- CoNi<sub>3</sub>Si<sub>4</sub> in R3, -2% biaxial strain in the (0001) plane: DFT-PBE DOS near E<sub>F</sub> (about ±0.2 eV) 0.297 states/eV per atom, E(ε) − E(0) 9.242 meV/atom, mean in-plane stress (negative in compression) -6.757 GPa
- Sc<sub>6</sub>FeTe<sub>2</sub> in P-62m: DFT (LDA) DOS near E<sub>F</sub> (about ±0.2 eV) 1.021 states/eV per atom
- Co<sub>3</sub>Ni<sub>3</sub>Cd<sub>2</sub>N<sub>2</sub> in Pmmm, +1.5% uniaxial strain along [100]: DFT-PBEsol DOS near E<sub>F</sub> (about ±0.2 eV) 0.844 states/eV per atom, spin polarization near the Fermi level -39.46 %, largest local magnetic moment (spin contribution) 0.947 μB, E(ε) − E(0) 2.151 meV/atom, longitudinal stress in uniaxial tension (+) or compression (−) 4.066 GPa
- ordered NiGa<sub>0.5</sub>Al<sub>0.5</sub> in P4/mmm, +2% biaxial strain in the (110) plane, other dimensions held: DFT-PBE DOS near E<sub>F</sub> (about ±0.2 eV) 0.445 states/eV per atom, mean Fermi velocity ⟨v<sub>F</sub>⟩ 6.693 10⁵ m/s, E(ε) − E(0) 9.671 meV/atom, mean in-plane stress (negative in compression) 5.975 GPa
- BaGa<sub>2</sub>H<sub>2</sub> in P-3m1, +3% uniaxial strain along [0001], other dimensions held: DFT-PBEsol DOS near E<sub>F</sub> (about ±0.2 eV) 0.067 states/eV per atom, E(ε) − E(0) 2.030 meV/atom, longitudinal stress in uniaxial tension (+) or compression (−) 1.628 GPa
- TaWMoNi in F-43m: DFT (LDA) DOS near E<sub>F</sub> (about ±0.2 eV) 1.145 states/eV per atom, mean Fermi velocity ⟨v<sub>F</sub>⟩ 2.751 10⁵ m/s
- ordered InP<sub>0.5</sub>Sb<sub>0.5</sub> in Cm, -1% biaxial strain in the (001) plane: DFT (LDA) DOS near E<sub>F</sub> (about ±0.2 eV) 0.403 states/eV per atom, E(ε) − E(0) 1.543 meV/atom, mean in-plane stress (negative in compression) -1.080 GPa
- Cd2AsF in P-6m2: DFT-r2SCAN DOS near E<sub>F</sub> (about ±0.2 eV) 0.094 states/eV per atom